Crystal  System  Functional  Remark  Result
W(NtBu)2(NMe2)2 adsorbed on bare β-Si3N4(0001)  coverage 0.67 per nm², intact  rev-vdW-DF2//r²SCAN+rVV10  not checked against measurements; partly dissociated, with a bond stretched by over 18%; the surface is metastable, as it has a lower form  energy of adsorption, negative when adsorption is favorable -5.14 eV
near-interface Ga vacancy, Si3N4 on the polar faces of Al0.25Ga0.75N  depth 5.8 Å into Al0.25Ga0.75N from interface 1 (metal-face Al0.25Ga0.75N(0001)/Si3N4 interface), bonded to 4 N  hybrid DFT (HSE06)  one site in one model; the defect moves or rebonds away from this site  net spin magnetic moment in charge state +2 1 μ_B; R_min(N-N) across the vacancy (charge +2) 1.43 Å; maximum on-site spin moment from Hirshfeld partitioning, on N, charge state +2 0.59 μ_B
Co monomer on Cu(111) with a quarter of the first-layer atoms replaced by Ir  -  transition-state theory on RPBE with r²SCAN+rVV10's prefactor  not checked against measurements; the added element's arrangement is assumed  hop frequency per pathway in the easiest direction at 25 °C 31 s⁻¹; hop frequency per pathway in the easiest direction at 100 °C 5000 s⁻¹; hop frequency per pathway in the easiest direction at 250 °C 1.6e+06 s⁻¹; hop frequency per pathway in the easiest direction at 400 °C 3.9e+07 s⁻¹
clean (110) surface of molybdenum  band of the C-H stretch of CH bonded to two C and two Mo (mixed with the antisymmetric C-H stretch of CH3 bonded to C; one mode per cell) at the reacting site after the step Pt(MeCp)Me3 → Pt(MeCp)Me2* + Me*, cell area 1.1 nm²  rev-vdW-DF2  other bonds also changed, which the equation doesn't show; the product may have lower forms  average interatomic distance in the bonds that stretch 1.100 Å